At the DFT-HSE06 level, cubic arsenic trioxide shows a computed band gap of 5.40 eV. Experiment gives it a band gap of 4.0 eV (senarmontite type).

According to r2SCAN+rVV10, Ta3Ni4Ga5 in P-43m has a computed band gap of 0.00 eV.

According to GW (G₀W₀@HSE06), Ba3Pt3F16 in No. 2 has a computed band gap of 5.51 eV.

At the r2SCAN+U level, Rb2MgCrF6 in No. 127 shows a computed band gap of 1.70 eV.